Computed values

r2SCAN gives the (10-11) tantalum heminitride surface (space group No. 162) a surface energy σ of 2.94 J/m².
r2SCAN gives the (111) LaRhGe2 surface (space group No. 63) a surface energy σ of 1.14 J/m².
r2SCAN+rVV10 predicts that the (10-1) LaIn3S6 surface (space group No. 11) has a surface energy σ of 0.34 J/m².
r2SCAN gives the (10-1) Sc2Hf3Ge4 surface (space group No. 14) a surface energy σ of 1.69 J/m².
r2SCAN predicts that the (101) surface of TaBO4 (space group I41/amd) has a surface energy σ of 1.00 J/m².
r2SCAN gives the (112) VMo4Si3 surface (space group No. 140) a surface energy σ of 2.59 J/m².
r2SCAN gives the (10-10) PrNiZn surface (space group No. 189) (without spin polarization) a surface energy σ of 1.19 J/m².
r2SCAN predicts that the (211) HfMoTc2 surface (space group No. 225) has a surface energy σ of 3.00 J/m².